{"formula": "NH3* → NH2* + H* on Rh(211) at a MeCp precoverage of 1.7 nm⁻²", "case": "supercell area of 1.78 nm²", "xc": "rev-vdW-DF2", "remark": "not checked against measurements; the layer has a lower arrangement that the search missed", "reaction energy at infinite separation of the adsorbed species [eV]": -0.56}
{"formula": "HCHO* → HCO* + H* on Ir(111) precovered with 7.8 CO/nm²", "case": "supercell area of 1.03 nm²", "xc": "optB88-vdW//rev-vdW-DF2", "remark": "not checked against measurements; the layer rearranges into a higher form than its reference, and a lower one may exist", "reaction energy at infinite separation of the adsorbed species [eV]": -0.52}